Computed values

## urea phase IV (CH4N2O)
PBEsol+D3 results
lowest optical phonon at the zone centre (negative if imaginary): 85.28 cm⁻¹

## IrPTe (space group P21/c)
GGA-PBEsol results
lowest optical phonon at the zone centre (negative if imaginary): 99.68 cm⁻¹

## Ni7Co (space group R-3m)
EAM (force field) results
lowest optical phonon at the zone centre (negative if imaginary): 91.60 cm⁻¹

## Fe5Ir4 (space group I4/mmm)
GGA-PBEsol results
remark: not the ground state
lowest optical phonon at the zone centre (negative if imaginary): 112.6 cm⁻¹

## Fe3PdNi12 (space group P4/mmm)
PET-OMat-S (machine-learned potential) results
lowest optical phonon at the zone centre (negative if imaginary): 83.36 cm⁻¹

## Al3As2Se (space group P-3m1)
SevenNet-l3i5 (machine-learned potential) results
lowest optical phonon at the zone centre (negative if imaginary): 58.57 cm⁻¹

## Be3Hg3SeTe5 (space group P3m1)
MACE-MPA-0 (machine-learned potential) results
lowest optical phonon at the zone centre (negative if imaginary): 14.14 cm⁻¹

## GdAgOS (space group P4/nmm)
GGA-PBEsol results
lowest optical phonon at the zone centre (negative if imaginary): 22.90 cm⁻¹

## Ta4Cr2C3 (space group P3m1)
PET-OMat-S (machine-learned potential) results
lowest optical phonon at the zone centre (negative if imaginary): 42.64 cm⁻¹

## HgCdSTe (space group R3m)
SevenNet-0 (machine-learned potential) results
lowest optical phonon at the zone centre (negative if imaginary): 24.07 cm⁻¹

## Pt4NiHg (space group P4/mmm)
MACE-MPA-0 (machine-learned potential) results
lowest optical phonon at the zone centre (negative if imaginary): 47.46 cm⁻¹

## Fe4IrCoSi2 (space group P-4m2)
SevenNet-l3i5 (machine-learned potential) results
lowest optical phonon at the zone centre (negative if imaginary): 77.17 cm⁻¹

## distorted-rutile NbO2 (space group I41/a), sheared by +2.4% between the [001] and [110] axes
r²SCAN results
lowest optical phonon at the zone centre (negative if imaginary): 72.12 cm⁻¹

## MoCo7 (space group Pmmm)
SevenNet-0 (machine-learned potential) results
lowest optical phonon at the zone centre (negative if imaginary): 101.6 cm⁻¹

## Mg2CdZnTe4 (space group Cm)
PET-MAD-S 1.6 (machine-learned potential) results
lowest optical phonon at the zone centre (negative if imaginary): 37.06 cm⁻¹

## AuCdSb (space group P213)
PET-MAD-S 1.6 (machine-learned potential) results
lowest optical phonon at the zone centre (negative if imaginary): 31.39 cm⁻¹

## Au3Bi3Te5Se (space group Cm)
GGA-PBEsol results
lowest optical phonon at the zone centre (negative if imaginary): 16.89 cm⁻¹

## MgCd4SSe4 (space group R3m)
PET-OMat-S (machine-learned potential) results
lowest optical phonon at the zone centre (negative if imaginary): 24.90 cm⁻¹

## Au3CuS2 (space group I41/amd)
PET-MAD-S 1.6 (machine-learned potential) results
lowest optical phonon at the zone centre (negative if imaginary): 28.47 cm⁻¹

## Cu6Ga (space group R-3m)
MACE-MPA-0 (machine-learned potential) results
lowest optical phonon at the zone centre (negative if imaginary): 87.01 cm⁻¹

## Ca2SrAl2As4 (space group C2/m)
PET-MAD-S 1.6 (machine-learned potential) results
lowest optical phonon at the zone centre (negative if imaginary): 74.80 cm⁻¹

## Ti2PSn (space group P63/mmc)
PET-MAD-S 1.6 (machine-learned potential) results
lowest optical phonon at the zone centre (negative if imaginary): 83.98 cm⁻¹

## NaLaTa2O6 (space group Fm-3m)
GGA-PBEsol results
lowest optical phonon at the zone centre (negative if imaginary): -122.4 cm⁻¹

## Mg2Cd2ZnTe5 (space group Cm)
MACE-MPA-0 (machine-learned potential) results
lowest optical phonon at the zone centre (negative if imaginary): 32.25 cm⁻¹